{"formula": "an In vacancy near the interface of Al2O3 on cation-terminated In0.5Ga0.5As(001)", "case": "9.3 Å into the In0.5Ga0.5As from interface 2, the lower cation-terminated (001) face of In0.5Ga0.5As against Al2O3, at a site bonded to 4 As", "xc": "TASK", "remark": "one site in one model; the same calculation in HSE06 missed its lab check", "effective correlation energy U (charge -2) [eV]": 0.31}
{"formula": "near-interfacial germanium vacancy in a SiO2/Si0.75Ge0.25 heterostructure ((110) orientation, Si0.75Ge0.25 strained to match Si)", "case": "4.6 Å into the Si0.75Ge0.25 from interface 2, at a site bonded to 4 Si", "xc": "HISS", "remark": "one site in one model; a nearby site is lower; a lower state of another sort isn't counted; includes a wider rearrangement of the stack; the carrier is trapped on other atoms nearby; its rebonding leaves an atom further out short of a bond; the same calculation in HSE06 missed its lab check", "effective correlation energy U (charge -1) [eV]": -3.14}
{"formula": "O interstitial in amorphous InGaZnO4", "case": "at a site where it rests at charge 0 as a peroxide ion, with O bonded to Ga at 1.86 Å, Ga at 2.25 Å, and O bonded to Zn at 1.92 Å", "xc": "DFT-HSE06", "remark": "a learned potential made the glass; not checked against measurements, and a related check on crystals missed; a single hole may be bound too weakly; one site in one model; includes a lasting rearrangement of the glass", "effective correlation energy U [eV]": -0.17}
{"formula": "Se on Si's site near the interface of pseudomorphic Si0.75Ge0.25 on Si(001)", "case": "2.0 Å into the Si from interface 1, at a site bonded to 4 Si", "xc": "DFT-r2SCAN", "remark": "one site in one model; the same calculation in HSE06 missed its lab check", "effective correlation energy U (charge +1) [eV]": 0.35}
{"formula": "interstitial H near the interface of amorphous SiO2 on β-Ga2O3(-201)", "case": "0.1 Å into the β-Ga2O3 from interface 2, bonded to 1 O at charge +1, bonded to 1 Ga at charge -1", "xc": "HISS", "remark": "one site in one model; the H stays a proton, with its electrons on the stack's own atoms; its depth differs with its charge; the same calculation in HSE06 missed its lab check", "effective correlation energy U (charge 0) [eV]": -2.73}
{"formula": "near-interface H interstitial at coherently strained In0.5Ga0.5As on InP(001)", "case": "8.9 Å into the In0.5Ga0.5As from interface 1, bonded to 1 As at charge +1, bonded to 1 Ga at charge -1", "xc": "TASK", "remark": "one site in one model; the same calculation in HSE06 missed its lab check", "effective correlation energy U (charge 0) [eV]": -0.76}
{"formula": "•C(C)_3 defect near the interface of SiO2 on diamond(111)", "case": "0.9 Å into the diamond from interface 1", "xc": "DFT-r2SCAN", "remark": "one site in one model; the same calculation in HSE06 failed its lab check on Si and SiC", "effective correlation energy U (charge 0) [eV]": 3.06}
{"formula": "O_i near the a-HfO2/a-InGa3Zn2O8 interface", "case": "0.2 Å into the amorphous InGa3Zn2O8 from interface 1, bonded to 1 Hf + 1 O + 1 Zn at charge 0, bonded to 1 Hf + 1 In + 1 Zn at charge -2", "xc": "DFT-r2SCAN", "remark": "one site in one model; includes a wider rearrangement of the stack; the defect moves or rebonds away from this site; not converged with the cell's size; its depth differs with its charge; the same calculation in HSE06 missed its lab check", "effective correlation energy U (charge -1) [eV]": -0.20}
{"formula": "Hf-site Al near the a-HfO2/a-InGaZn4O7 interface", "case": "1.0 Å into the amorphous HfO2 from interface 1, at a site bonded to 5 O", "xc": "TASK", "remark": "one site in one model; involves a charge at which the stack's own anions bond to each other; not converged with the cell's size; the same calculation in HSE06 missed its lab check", "effective correlation energy U (charge 0) [eV]": -0.54}
{"formula": "a Ga vacancy near the interface of pseudomorphic Al0.25Ga0.75N on GaN(0001)", "case": "4.2 Å into the GaN from interface 2, the N face, (000-1), of GaN against Al0.25Ga0.75N, at a site bonded to 4 N", "xc": "HISS", "remark": "one site in one model; the defect moves or rebonds away from this site; includes a wider rearrangement of the stack; the same calculation in HSE06 missed its lab check", "effective correlation energy U (charge +3) [eV]": 1.17}
{"formula": "Hf on Si's site near the interface of monoclinic HfO2(001) on amorphous SiO2", "case": "0.9 Å into the amorphous SiO2 from interface 2, at a site bonded to 4 O", "xc": "HISS", "remark": "one site in one model; the same calculation in HSE06 missed its lab check", "effective correlation energy U (charge -1) [eV]": 0.79}
{"formula": "C in place of Si close to the boundary between the SiO2 film and the 4H-SiC(11-20) substrate", "case": "2.1 Å into the amorphous SiO2 from interface 2, at a site bonded to 4 O", "xc": "HISS", "remark": "one site in one model; includes a wider rearrangement of the stack; involves a charge that breaks a bond of the interface's own; the same calculation in HSE06 missed its lab check", "effective correlation energy U (charge 0) [eV]": 0.88}
{"formula": "vacant Al site near the interface of Si3N4 on both polar faces of Al0.25Ga0.75N", "case": "3.9 Å into the Al0.25Ga0.75N from interface 2, the N face, (000-1), of Al0.25Ga0.75N against Si3N4, at a site bonded to 4 N", "xc": "DFT-HSE06", "remark": "one site in one model; a nearby site is lower; a lower state of another sort isn't counted; this method missed its lab check", "effective correlation energy U (charge -1) [eV]": 0.56}
{"formula": "H interstitial near the Al2O3–Si(001) interface", "case": "0.8 Å into the amorphous Al2O3 from interface 2, the lower (001) face of Si against Al2O3, bonded to 1 O at charge +1, bonded to 1 Si at charge -1", "xc": "DFT-HSE06", "remark": "one site in one model; the defect moves or rebonds away from this site; its depth differs with its charge; this method missed its lab check", "effective correlation energy U (charge 0) [eV]": -2.13}
{"formula": "oxygen vacancy near the Al2SiO5/GaN(0001) interface", "case": "4.0 Å into the amorphous Al2SiO5 from interface 1, the Ga face, (0001), of GaN against Al2SiO5, at a site bonded to 2 Al + 1 Si", "xc": "DFT-r2SCAN", "remark": "one site in one model; a nearby site is lower; a lower state of another sort isn't counted; includes a wider rearrangement of the stack; a lower structure may be missing; the same calculation in HSE06 missed its lab check", "effective correlation energy U (charge +1) [eV]": -1.13}
{"formula": "interstitial O near SiO2-covered polar faces of Al0.25Ga0.75N", "case": "0.5 Å into the amorphous SiO2 from interface 2, the N face, (000-1), of Al0.25Ga0.75N against SiO2, bonded to 1 Ga + 1 Si at charge +2, bonded to 1 Ga + 1 Si at charge -2", "xc": "TASK", "remark": "one site in one model; includes a wider rearrangement of the stack; the defect moves or rebonds away from this site; not converged with the cell's size; the same calculation in HSE06 missed its lab check", "effective correlation energy U (charge +1) [eV]": 0.03}
{"formula": "V_Ge near the GeO2/Ge(001) interface", "case": "5.1 Å into the Ge from interface 1, at a site bonded to 4 Ge", "xc": "HISS", "remark": "one site in one model; a nearby site is lower; a lower state of another sort isn't counted; not converged with the cell's size; the same calculation in HSE06 missed its lab check", "effective correlation energy U (charge -3) [eV]": 0.29}
{"formula": "H_i near the a-HfO2/1L-WS2 interface", "case": "0.4 Å into the monolayer WS2 from interface 2, bonded to 1 O at charge +1, bonded to 1 Hf at charge -1", "xc": "HISS", "remark": "one site in one model; the same calculation in HSE06 missed its lab check", "effective correlation energy U (charge 0) [eV]": -2.94}
{"formula": "H_i near the a-La2O3/a-SiO2 interface", "case": "4.0 Å into the amorphous La2O3 from interface 1, bonded to 1 La + 1 O at charge +1, bonded to 3 La at charge -1", "xc": "DFT-HSE06", "remark": "one site in one model; includes a wider rearrangement of the stack; the H stays a proton, with its electrons on the stack's own atoms; a charge may be bound only by the small cell; this method missed its lab check", "effective correlation energy U (charge 0) [eV]": -1.52}
{"formula": "interstitial O in amorphous In-Ga-Zn oxide (In:Ga:Zn = 3:2:1)", "case": "at a site where it rests at charge 0 as a peroxide ion, with O bonded to Ga at 1.89 Å, Ga at 2.06 Å, and O bonded to Ga at 2.08 Å, In at 2.15 Å, In at 2.34 Å", "xc": "DFT-HSE06", "remark": "a learned potential made the glass; not checked against measurements, and a related check on crystals missed; a single hole may be bound too weakly; one site in one model", "effective correlation energy U [eV]": -0.82}
{"formula": "vacancy on the Ga site near the interface of SiO2 on both polar surfaces of GaN", "case": "3.9 Å into the GaN from interface 2, the N face, (000-1), of GaN against SiO2, at a site bonded to 4 N", "xc": "TASK", "remark": "one site in one model; the defect moves or rebonds away from this site; not converged with the cell's size; an unsure charge correction; the same calculation in HSE06 missed its lab check", "effective correlation energy U (charge +3) [eV]": 1.07, "effective correlation energy U (charge +2) [eV]": -0.02}
{"formula": "Fe on In's site near the interface of amorphous HfO2 on amorphous In3GaZn2O8", "case": "0.7 Å into the amorphous In3GaZn2O8 from interface 2, at a site bonded to 6 O", "xc": "DFT-r2SCAN", "remark": "one site in one model; includes a wider rearrangement of the stack", "effective correlation energy U (charge 0) [eV]": 1.20}
{"formula": "O vacancy in the vicinity of the a-HfO2/a-La2O3 interface", "case": "0.5 Å into the amorphous La2O3 from interface 1, at a site bonded to 1 Hf + 3 La", "xc": "HISS", "remark": "one site in one model; the same calculation in HSE06 missed its lab check", "effective correlation energy U (charge 0) [eV]": 0.69, "effective correlation energy U (charge -1) [eV]": 0.28}
{"formula": "an As vacancy near the interface of Al2O3 on As-terminated GaAs(001)", "case": "0.7 Å into the GaAs from interface 1, the upper As-terminated (001) face of GaAs against Al2O3, at a site bonded to 2 Al + 2 Ga", "xc": "DFT-r2SCAN", "remark": "one site in one model; includes a wider rearrangement of the stack; the defect moves or rebonds away from this site; the same calculation in HSE06 missed its lab check", "effective correlation energy U (charge 0) [eV]": 0.38}
{"formula": "interstitial oxygen in amorphous indium gallium zinc oxide (In:Ga:Zn = 3:1:1)", "case": "at a site where it rests at charge 0 as a peroxide ion, with O bonded to Zn at 1.99 Å, In at 2.18 Å, and O bonded to In at 2.15 Å, In at 2.24 Å, In at 2.64 Å", "xc": "DFT-r2SCAN", "remark": "a learned potential made the glass; not checked against measurements, and a related check on crystals missed; a single hole may be bound too weakly; one site in one model; includes a lasting rearrangement of the glass", "effective correlation energy U [eV]": -0.79}
{"formula": "substitutional Sb on the Si site near the Si3N4 surface covered with SiO2", "case": "1.3 Å into the amorphous SiO2 from interface 2, at a site bonded to 1 N + 3 O", "xc": "DFT-HSE06", "remark": "one site in one model; this method missed its lab check", "effective correlation energy U (charge 0) [eV]": 0.77}
{"formula": "a Si vacancy near the interface of Al2O3 on 4H-SiC(0001)", "case": "4.0 Å into the 4H-SiC from interface 2, the C face, (000-1), of 4H-SiC against Al2O3, at a site bonded to 4 C", "xc": "TASK", "remark": "one site in one model; the defect moves or rebonds away from this site; includes a wider rearrangement of the stack; involves a charge that breaks a bond of the interface's own; not converged with the cell's size; a broken-symmetry spin state; the same calculation in HSE06 missed its lab check", "effective correlation energy U (charge -1) [eV]": -2.13, "effective correlation energy U (charge -2) [eV]": 2.97}
{"formula": "a Mo vacancy near the interface of amorphous HfO2 on monolayer MoS2", "case": "3.1 Å into the monolayer MoS2 from interface 2, at a site bonded to 6 S", "xc": "HISS", "remark": "one site in one model; the carrier is trapped on other atoms nearby; not converged with the cell's size; a broken-symmetry spin state; the same calculation in HSE06 missed its lab check", "effective correlation energy U (charge +2) [eV]": 0.02, "effective correlation energy U (charge +1) [eV]": 0.62}
{"formula": "interstitial oxygen in amorphous indium gallium zinc oxide (In:Ga:Zn = 4:1:1)", "case": "at a site where it rests at charge 0 as a peroxide ion, with O bonded to In at 2.32 Å, In at 2.35 Å, Zn at 2.49 Å, and O bonded to In at 2.24 Å, In at 2.27 Å, In at 2.62 Å", "xc": "DFT-HSE06", "remark": "a learned potential made the glass; not checked against measurements, and a related check on crystals missed; a single hole may be bound too weakly; one site in one model; includes a lasting rearrangement of the glass", "effective correlation energy U [eV]": -1.04}
{"formula": "Si vacancy near the interface of coherently strained Ge on Si(001)", "case": "0.7 Å into the Si from interface 1, at a site bonded to 2 Ge + 2 Si", "xc": "DFT-HSE06", "remark": "one site in one model; a nearby site is lower; a lower state of another sort isn't counted; this method missed its lab check", "effective correlation energy U (charge -1) [eV]": 0.32}
{"formula": "interstitial O near the interface of amorphous HfO2 on amorphous In2O3", "case": "3.0 Å into the amorphous HfO2 from interface 2, bonded to 3 Hf + 1 O at charge 0, bonded to 3 Hf at charge -2", "xc": "TASK", "remark": "one site in one model; the same calculation in HSE06 missed its lab check", "effective correlation energy U (charge -1) [eV]": -0.41}
{"formula": "a Ga vacancy near the interface of HfO2 on GaAs(110)", "case": "3.3 Å into the GaAs from interface 2, the lower (110) face of GaAs against HfO2, at a site bonded to 4 As", "xc": "TASK", "remark": "one site in one model; the defect moves or rebonds away from this site; includes a wider rearrangement of the stack; not converged with the cell's size; the same calculation in HSE06 missed its lab check", "effective correlation energy U (charge +2) [eV]": -0.48, "effective correlation energy U (charge +1) [eV]": 0.76}